Calculated properties

When neutral antisite As on the Sn sublattice (As(Sn)) in chalcopyrite cadmium tin arsenide (I-42d, tetragonal) (32-site supercell, all Δμ = 0 relative to the elemental phases) is calculated with LDA (remark: doubtful: it includes the strain energy of another functional's geometry), the energy of formation is 1.2 eV.

We ran MACE-MPA-0 (machine-learned potential) on the neutral Ga vacancy (V(Ga)) (site 2 of 3) in Ga5 In1 N6 (R3, rhombohedral) (24-site supercell, all Δμ = 0 relative to the elemental phases) and found that its energy of formation is 6.9 eV.

When the neutral Si vacancy (V(Si)) (next to 1 C) in C1 Ge2 Si3 (P3m1, trigonal) (24-site supercell, all Δμ = 0 relative to the elemental phases) is calculated with GGA-PBEsol (remark: doubtful), the energy of formation is 1.6 eV.

When the neutral Se vacancy (V(Se)) (site 3 of 3) in S2 Se3 Te3 Zr4 (P3m1, trigonal) (48-site supercell, all Δμ = 0 relative to the elemental phases) is calculated with LDA (remark: doubtful: it includes the strain energy of another functional's geometry), the energy of formation is 2.4 eV.